{"formula": "InGaZnO4 (amorphous, low density, 5.53 g/cm³)", "case": "O atom (bonded to 2 Ga and 1 Zn; 3.72 Å from the defect) at an O vacancy (charge +2; the missing O was bonded to 1 In, 1 Ga and 1 Zn; nearest metals Ga at 2.0 Å, Zn at 2.1 Å, In at 2.3 Å, Ga at 2.6 Å and Ga at 3.3 Å)", "xc": "r²SCAN", "remark": "such values missed their lab check; a learned potential made the glass; includes a lasting rearrangement of the glass", "¹⁷O quadrupole coupling constant (C_Q) [MHz]": 5.28, "electric-field-gradient (EFG) asymmetry η": 0.68}
{"formula": "surface step RuHF4* + H* → RuF4* + H2* on the (0001) face of ruthenium", "xc": "rev-vdW-DF2", "remark": "a much lower path may exist; DFT didn't follow the whole path", "d(Ru–H) at the transition state for the bond being cleaved [angstrom]": 1.70, "forming H–H bond length in the transition state [angstrom]": 2.66, "modulus of the imaginary harmonic frequency of the transition structure on a rigid slab [cm^-1]": 550, "net QTAIM charge on the adsorbate in the transition state [e]": -1.52, "ZPE correction to the forward barrier [eV]": 0.03}
{"formula": "methylated amorphous SiO2 with 2.8 Si-CH3/nm² and 1.4 OH/nm² (model of SiOCH)", "case": "reaction O-H* + Ru(acac)2(CO)2 → O-Ru(acac)(CO)2* + Hacac (Ru(acac)2(CO)2 = bis(acetylacetonato)dicarbonylruthenium) at a full inhibitor layer of bis(dimethylamino)dimethylsilane (bound by SiMe2(NMe2)2 + H* → SiC4H12N* + C2H7N; 0.7 per nm²), 10 Pa gas pressure, 1.45 nm² cell", "xc": "transition-state theory on HSE06-D3(BJ)//r2SCAN+rVV10", "remark": "not checked against measurements; from a constrained structure, not a true saddle; one patch of a glass that a learned potential made; the slab may have a lower form; with estimated vibrations", "kB T² d ln k/dT for the reaction from the adsorbed state at 250 °C [eV]": 1.41, "common logarithm of the forward reaction rate coefficient (per second, from the adsorbed state) at 250 °C": -1.9, "log10(k_−1/s⁻¹) for the reverse step at 250 °C": 9.7, "log10 of the reactive sticking coefficient at 250 °C": -13.9}